First-principles data

compound	space group	functional	result
LiPbNpO5	C2/c	r²SCAN	average Bader volume of Li 3.3 Å³; average Bader volume of Pb 23.7 Å³; average Bader volume of Np 13.2 Å³; average Bader volume of O 16.5 Å³
ScRhCuSi2	I-4m2	r²SCAN	real relative permittivity (n² − k²) at 633 nm -0.07; imaginary dielectric function ε2(633 nm) 14
ZrCo3As2	C2/m	r²SCAN	minimum cobalt–arsenic bond distance d_min 2.22 Å; minimum zirconium–arsenic bond distance d_min 2.81 Å; minimum zirconium–cobalt bond distance d_min 2.81 Å
Zn2Cr3O8	P63mc	r²SCAN+SOC	μ_orb of Cr (spins ∥ c) -0.024 μB; m_orb(Cr) for M ∥ a -0.028 μB